First-principles data

Task: estimate the ωB97M-V//r2SCAN+rVV10 result for the reaction O-H* + Ru(chd)(CO)3 → O-Ru(CO)3(chd·H)* (Ru(chd)(CO)3 = tricarbonyl(1,3-cyclohexadiene)ruthenium) on amorphous SiO2 with 4.1 OH per nm² (1.45 nm² cell) (remark: r2SCAN+rVV10 missed its lab check on barriers; an approximate top, which may be no true saddle; one patch of a glass that a learned potential made; the slab has a lower form).
Answer: activation barrier from the adsorbed state 0.86 eV and apparent activation energy relative to the separated reactants -0.10 eV

Task: estimate the RPBE//rev-vdW-DF2 result for the (02-21) surface of Ni2Al3 (P-3m1) (outer planes as cut: Ni/Ni/Al/Al2 at depths of 0.0/0.1/0.8/0.9 Å, axes: 4.0 × 4.0 × 4.9 Å) (remark: not checked against measurements).
Answer: surface energy per unit area (at mid-range chemical potentials) 2.13 J m⁻²

Q: What does HSE06 on r2SCAN geometries give for the I_2 stacking fault on (0001) in gallium nitride (P63mc, No. 186) (2% biaxial compressive strain in the plane)?
A: The fault-induced potential step ΔV (electron potential energy), crossing towards the cation face is -0.142 eV.

Task: estimate the GGA-PBEsol result for Ta/N co-substituted rutile TiO2 (2 Ti-site Ta and 2 O-site N per 8 f.u.) (lowest-energy configuration found, zero stress, space group P1) (remark: not checked against measurements).
Answer: lowest Γ-point optical phonon frequency (24-atom cell, no LO-TO splitting) 42 cm⁻¹ and highest Γ-point optical phonon frequency (24-atom cell, without LO-TO splitting) 915 cm⁻¹

Q: What does r2SCAN+rVV10 give for the reaction O-[C6H11]* + HfCl4 → O-HfCl3* + [C6H11]Cl at a full inhibitor layer of 3-hexyne (bound by hexyne + H* → C6H11*; 2.7 per nm²) on amorphous MoO3 with 4.1 OH per nm² (a model of molybdenum's native oxide) (1.46 nm² cell) (remark: not checked against measurements; one patch of a glass that a learned potential made; other bonds change too)?
A: The energy change of reaction from isolated reactants to adsorbed products is -0.63 eV and the energy of the separated products relative to the separated reactants is -0.28 eV.

Q: What does LAK on r2SCAN geometries give for an O atom (bonded to 1 Ga and 3 Zn; 2.95 Å from the defect) at an O vacancy holding one H (charge +1; as H on metal; the missing O was bonded to 4 Zn; nearest metals Zn at 2.0 Å, Zn at 2.0 Å, Zn at 2.0 Å, Zn at 3.0 Å and Zn at 3.4 Å) in amorphous In-Ga-Zn-O (In:Ga:Zn = 1:1:4) (remark: such values missed their lab check; a learned potential made the glass)?
A: The C_Q(¹⁷O) is 2.23 MHz.

Q: What does r²SCAN give for a Si dangling bond backed by two C and one N near the nitrided SiO₂/4H-SiC(112̄0) interface (0.6 Å into the 4H-SiC from interface 2, total charge 0, reaction: Si• + H2 → Si-H + H) (remark: one path at one site in one model; a doubtful saddle; no saddle lies above both ends; the same calculation in HSE06 missed its lab check)?
A: The ΔE‡ (forward) is 0.47 eV.

Task: estimate the r2SCAN+rVV10 result for the band of the antisymmetric Hf-O stretch of O bonded to three Hf (mixed with the skeletal bend at Hf bonded to seven O; the 3rd highest in wavenumber of 3 such; one mode per cell) at the reacting site after the step O-H* + HfCl4 → O-HfCl3* + HCl on hydroxylated monoclinic HfO2(001) (bridging OH density 7.6 nm⁻²) (1.1 nm² per periodic cell) (remark: not checked against measurements; the product may have lower forms; less sure, as it couples to atoms that were held).
Answer: integrated IR absorption intensity per cell, polarised along the surface normal 1.2 km/mol

Q: What does ωB97M(2)//PBE0-D3(BJ) give for the gas-phase reaction B(NEtMe)3 → B(NHMe)(NEtMe)2 + C2H4 (remark: not checked against measurements)?
A: The single-step enthalpy barrier at 298 K is 291.0 kJ/mol.

Task: estimate the r2SCAN ΔSCF on HSE06 geometries result for an As atom (bonded to 2 Al at 2.47 to 2.51 Å, 1 In at 2.66 Å and 1 Ga at 2.70 Å; 0.6 Å into the In0.5Ga0.5As from the interface) in a stack of Al2O3 on arsenic-terminated (001) In0.5Ga0.5As (remark: atoms' shifts narrowly missed their lab check; one small model of the interface; the alloy is an ordered stand-in).
Answer: arsenic 3d binding energy minus its average over the interior of the In0.5Ga0.5As 0.53 eV

Task: estimate the HISS result for a Si dangling bond (backed by two Si and one O) with added O near the interface of HfO2 on Si(001) (interface 1 (HfO2 on the upper Si(001) face), 0.5 Å into the Si) (remark: one site in one model; the site was built around H, so may be tight; a lower structure may be missing; the passivant also bonds to other atoms; not checked against measurements).
Answer: passivation energy relative to O2 molecules (negative if exothermic) with the Fermi level at Si midgap -3.69 eV and passivation reaction energy (negative if exothermic) from H2O, releasing H2 (Fermi level at mid-gap of Si) -0.93 eV

Task: estimate the r2SCAN+rVV10 + transition-state theory with a kT/h prefactor result for a near-interface Si dangling-bond defect (two Ge neighbors, one O neighbor) in HfO2/SiO2/strained Si0.75Ge0.25(001) (lattice-matched in plane to Si) (0.4 Å into the Si0.75Ge0.25 from interface 4, the lower (001) face of Si0.75Ge0.25 against SiO2, total charge 0, reaction: Si-H + HF → Si-F + H2) (remark: one path at one site in one model; the products have a lower arrangement; not checked against measurements).
Answer: log10(k_reverse [s⁻¹]) at 125 °C, incl. ZPE -18.4 and log10(k_reverse [s⁻¹]) at 400 °C, incl. ZPE -5.4